[TASK] beta-OsP4(001) surface (space group P-1), 18.7 Å slab: electron affinity = 4.2 eV
[GGA-PBEsol] tetragonal SnHg2Rb2I4(101) surface (space group I4/mmm), 12.5 Å slab: electron affinity = 4.0 eV
[r²SCAN+D3(BJ)-ATM] anatase (TiO2), (101) facet, 3.5 Å slab: electron affinity = 4.7 eV; vs observed: TiO2 (anatase, I41/amd): electron affinity 4.1 eV (conduction band minimum relative to vacuum)
[MS-PBEl] trigonal Mg2CaAsSb(11-20) surface (space group P3m1), 13.5 Å slab: electron affinity = 2.8 eV
[r²SCAN] monoclinic Mg2C3(100) surface (space group C2/m), 9.3 Å slab: electron affinity = 3.0 eV
[HSE] orthorhombic Al5NP3As(010) surface (space group Imm2), 5.7 Å slab: electron affinity = 5.0 eV
[SOGGA] trigonal HgCdMg2Te4(11-20) surface (space group P3m1), 9.2 Å slab: electron affinity = 3.8 eV
[rVV10] orthorhombic AlGaS3 (space group Cmc2_1), 2D slab, 2L: electron affinity = 4.1 eV
[r²SCAN] hexagonal Ca3SeC3(11-20) surface (space group P-6m2), 8.1 Å slab: electron affinity = 2.0 eV
[HISS] BaS3 (space group Aea2), (100) surface, 10.3 Å film: electron affinity = 2.6 eV
[MS1] antiferroelectric NaCN(001) surface, 4.9 Å slab: electron affinity = 1.9 eV
[r²SCAN+rVV10] tetragonal HfBa2S2Se2(100) surface (space group I4/mmm), 12.3 Å slab: electron affinity = 3.6 eV
[HSE] tetragonal Sn2CaS3(110) surface (space group I4/mmm), 11.4 Å slab: electron affinity = 2.6 eV
[GGA-PBEsol] orthorhombic WYN3(010) surface (space group Ama2), 14.5 Å slab: electron affinity = 3.4 eV
[HSEsol] tetragonal InAuTe2(001) surface (space group I-42m), 13.8 Å slab: electron affinity = 4.1 eV
[BLYP+D3] kermesite (Sb2OS2) (space group P-1), sheet, 2 layers: electron affinity = 3.2 eV
[GGA-PBEsol] orthorhombic Cd3Mg2S5(100) surface (space group Imm2), 8.1 Å slab: electron affinity = 4.0 eV
[LDA] vacancy-ordered double perovskite TiK2Cl6(111) surface (space group Fm-3m), 22.5 Å slab: electron affinity = 4.8 eV
[optPBE-vdW] orthorhombic LaPTe(010) surface (space group Pnma), 8.0 Å slab: electron affinity = 4.4 eV
[rev-vdW-DF2] monoclinic WMg3O6(001) surface (space group P2_1/c), 11.3 Å slab: electron affinity = 2.9 eV
[GGA-PBEsol] Sr2CaI6, sheet: electron affinity = 2.8 eV
[LDA] tetragonal VAg2KO4(100) surface (space group I-42m), 5.8 Å slab: electron affinity = 4.4 eV
[LDA] tetragonal Ga5As4Sb(100) surface (space group I-4m2), 8.1 Å slab: electron affinity = 4.1 eV
[LDA] orthorhombic NiCuSbS3(010) surface (space group P2_12_12_1), 11.1 Å slab: electron affinity = 5.1 eV
[r²SCAN] tetragonal ZnHg3Te4(100) surface (space group I-42m), 9.6 Å slab: electron affinity = 4.1 eV
[PBEsol+D3(BJ)] Li3As (space group P63/mmc), (0001) surface, 3.9 Å film: electron affinity = 1.2 eV
[vdW-DF2] monoclinic KO3I(010) surface (space group P2_1/m), 6.4 Å slab: electron affinity = 2.8 eV
[r²SCAN] CdSbO2Cl (space group P21/m), (010) surface, 6.0 Å film: electron affinity = 3.1 eV
[HSE12] tetragonal AlInCu2Se4(100) surface (space group I-42m), 8.5 Å slab: electron affinity = 4.0 eV
[HSE06+D3] rhombohedral Sn2ZrSe6 (space group R-3), 2D slab, 1-layer: electron affinity = 5.6 eV
[r²SCAN+rVV10] monoclinic NiSiO3(001) surface (space group C2/c), 4.9 Å slab (remark: doubtful: the cells may differ in a second way, such as a distortion that only some of them made, so their differences needn't come from the stated change): electron affinity = 5.2 eV
[r²SCAN] monoclinic CaAs2(010) surface (space group P2_1/m), 5.7 Å slab: electron affinity = 3.8 eV